Calculated properties

Q: What does r²SCAN give for the (11-1) surface of PbNb2O6 (space group C2/c)?
A: The surface energy is 0.66 J/m².

Task: estimate the r²SCAN result for the (10-14) surface of Sr7Nb2O12 (space group R-3).
Answer: surface energy 0.96 J/m²

Q: What does r²SCAN give for the (311) surface of HgSc2Se4 (space group Fd-3m)?
A: The surface energy is 0.54 J/m².

Task: estimate the r²SCAN result for the (021) surface of LaIrO3 (space group Pnma).
Answer: surface energy 1.45 J/m²

Task: estimate the r²SCAN result for Mo2P(010) surface (space group P21/m).
Answer: surface energy 2.32 J/m²

Task: estimate the GGA-PBEsol result for Ge2SiVW4(110) surface (space group I4/mcm).
Answer: surface energy 2.25 J/m²

Task: estimate the r²SCAN result for the (211) surface of cubic PbZrO3 (space group Pm-3m) (remark: perhaps lowered by a distortion).
Answer: surface energy 0.91 J/m²

Q: What does r²SCAN give for ErNiSc(001) surface (space group Pnma) (no spin)?
A: The surface energy is 1.25 J/m².

Q: What does r²SCAN+rVV10 give for As8BrIn23MnSe23(021) surface (space group Cm) (remark: perhaps lowered by a distortion)?
A: The surface energy is 0.62 J/m².

Task: estimate the r²SCAN+U+rVV10 result for Li2Mo2O7(021) surface (space group C2/c).
Answer: surface energy 0.42 J/m²

Task: estimate the r²SCAN result for the (0001) surface of W2Be3Si (space group R-3m).
Answer: surface energy 2.33 J/m²

Task: estimate the r²SCAN result for As2HfMg(031) surface (space group Pnnm).
Answer: surface energy 1.03 J/m²